compound, space group, system, method, result
rhombohedral Sn₆MgGe₇Te₁₄, "R3, #146", -, r²SCAN+rVV10, static dielectric constant ε_0 351.0
orthorhombic copper aluminium disulphide, "Pna2₁, #33", -, "full matrix elements in PBEsol, on HSE06's bands", electron mobility μ_e (full matrix elements) 710 cm2/V·s
SiTeSe, I212121, -, HSE06, theoretical band gap 1.97 eV
tetragonal RhLu₆N₄, "I4/mmm, #139", (110) slab, r2SCAN, E_surf 1.25 J m-2
tetragonal BeSc₂C₂, "I4/mmm, #139", -, r2SCAN, shear modulus 64 GPa; elastic modulus 164 GPa
hexagonal Nb₂TaNa₃O₆, "P6̄m2, #187", (0001) slab, r2SCAN, E_surf 1.10 J m-2
NaTaO2, P-6m2, -, HSE06, theoretical lowest direct bandgap 1.99 eV; theoretical band gap with SOC 1.92 eV
MnTiN2, I-42d, -, r2SCAN, formation energy -1.24 eV/atom